Calculated properties

CCSD(T)//ωB97X-D3(BJ) gives the gas-phase dissociative ionization e⁻ + SiPhCl3 → SiCl3⁺ + Ph + 2 e⁻ (remark: not checked against measurements) a thermodynamic threshold energy at 0 K of 12.28 eV.
r²SCAN ΔSCF on HSE06 geometries gives an N atom (bonded to 4 Ga at 1.88 to 1.98 Å; 2.8 Å from the defect's centre; 1.4 Å into the GaN from the interface at the Ga face (0001) of GaN) at an O vacancy with added F (charge +1; 1.0 Å into the amorphous SiO2 from the interface at the Ga face (0001) of GaN) in a stack of SiO2 on polar GaN surfaces (remark: atoms' shifts narrowly missed their lab check; one small model of the interface) a N 1s core-level shift relative to the same atom in the defect-free structure of 1.13 eV.
GGA-PBEsol gives Pd transport along the coincidence interface of Rh(111) with SiO2(0001) (α-quartz, O-terminated) (matched at 13:4 surface cells, rotated by 13.9°, SiO2 strained by -1.5% and -1.5%) (remark: the same calculation in r2SCAN missed its lab check; an idealized interface) a sum of migration energy along [-101] and any defect formation energy of 2.63 eV, a sum of migration energy along [1-21] and any defect formation energy of 2.63 eV, an activation energy in the easiest direction minus the bulk value of -1.31 eV and a segregation-corrected activation energy difference, Qgb + E_seg − Q_bulk (easiest direction) of -1.82 eV.
HISS gives the carbon–tin complex (C_O–Sn_Hf) in m-HfO2 (on the O site with 3 Hf neighbours at a mean 2.08 Å, net spin 0 μB at charge +2 and 1 μB at charge +1, in a metastable form at charge +1) (remark: it has rearranged away from the named sites; one charge is never the lowest (negative U); such barriers missed their lab check, and real ones can be far lower) a Marcus-theory energy barrier to electron capture, initial charge +2 of 0.00 eV.
B3LYP-D4/C-PCM with no outer waters predicts that [Cr(C2H3O2)2(H2O)4]⁺ in aqueous solution (octahedral, quartet, ligand bound by 2 carboxyl O; ligand, in any protonation state: acetate) has a distance from the most positive H to its bonded O atom of 0.973 Å, a ZPVE of 533.8 kJ mol⁻¹ and a chromium coordination number (CN) of 6.
r²SCAN+rVV10 predicts that the reconstructed clean β-Si3N4(0001) surface after adsorption of 2.7 HF molecules per nm² (1.50 nm² cell) (remark: a rebuilt layer, which a real surface needn't reach; from a provisional projection) has an average ICOHP of the F-Si bonds for added F coordinated to 1 Si of -8.82 eV and an average covalent bond order ICOBI between F and Si for newly added F bonded to 1 Si of 0.66.
r²SCAN+rVV10 gives a bilayer of GaSe-type GaInSe2 (Se-In-Ga-Se from the bottom) on ZrSe2 sliding from AbC AbbA to AbC BccB stacking (sites lettered from the bottom, anions in capitals, strained to a common lattice) (remark: not checked against measurements) an interlayer binding energy (in AbC AbbA stacking) of 16.24 meV/Å², an activation energy for interlayer sliding from AbC AbbA stacking of 20.01 meV per unit cell, an interlayer sliding barrier per unit area leaving AbC AbbA stacking of 1.573 meV/Å^2 and an energy barrier to sliding out of AbC BccB stacking of 8.55 meV per unit cell.
dielectric-dependent range-separated hybrid r²SCAN gives an adatom of vanadium on free-standing monolayer 2H-MoS2 a most stable charge state for EF at midgap of 1 e, a highest thermodynamically stable charge state of 2 e and a lower limit of the stable charge-state range of 0.00 e.